Simulation summary

* hydroxylated m-HfO$_2$($\bar{1}$11) slab with 2.3 singly coordinated and 2.3 bridge-bonded OH groups per nm² of surface, surface Hf atom (bonded to 6 O, and to N of the adsorbate; 1.8 Å below the adsorbate-free surface's top heavy atom) beside intact adsorbed 1,2,4-triazole, θ = 0.76 nm⁻²: PBEsol ΔSCF on r²SCAN+rVV10 geometries (remark: its lab check passed, but had no case like this; less sure for a transition metal in a compound) Hf 4f7/2 core-level shift with respect to the substrate line 0.11 eV